We ran r2SCAN meta-GGA on vacancy-mediated Be diffusion in ZrN (zirconium nitride) [Fm-3m] (replacing nitrogen, with a nitrogen-site vacancy as its partner) (remark: not checked against measurements) and found that its solute-vacancy binding energy (positive if they attract) is 0.19 eV.